Simulation summary

formula	system	functional	remark	result
surface-hydroxylated m-HfO2(-111) (2.3 OH_t and 2.3 OH_br per nm²)	Hf atom (bonded to 4 Br, and to 2 O of the surface) of intact adsorbed HfBr4, coverage 0.76 per nm²	HSE06 ΔSCF on r2SCAN+rVV10 geometries	not checked against measurements; at best metastable, as a reacted form is lower; a bond of the surface opens; less sure for a transition metal in a compound	core-level Hf 4f7/2 binding-energy shift (relative to Hf bonded to 4 Br in gaseous HfBr4) -1.75 eV
uncovered (0001) face of ruthenium	Hf atom (bonded to 4 O, and to Ru of the surface) of intact adsorbed Hf(OMe)4, coverage 0.99 per nm²	PBEsol ΔSCF on r2SCAN+rVV10 geometries	not checked against measurements; less sure for a transition metal in a compound	core-level Hf 4f7/2 binding-energy shift (relative to Hf bonded to 4 O in gaseous Hf(OMe)4, after adding the adsorbate-free surface's work function) -1.03 eV
(101) face of alpha-cristobalite SiO2 carrying 4.9 hydroxyls per square nanometre as single silanols	Hf atom (in C9H21HfO3; bonded to 3 O, and to 2 O of the surface) of the adsorbed product of the step O-H* + Hf(OiPr)4 → O-Hf(OiPr)3* + iPrOH, coverage 0.61 per nm²	HSE06 ΔSCF on r2SCAN+rVV10 geometries	not checked against measurements; the product may have lower forms; less sure for a transition metal in a compound	core-level Hf 4f7/2 binding-energy shift (relative to Hf bonded to 4 O in gaseous Hf(OiPr)4) 0.73 eV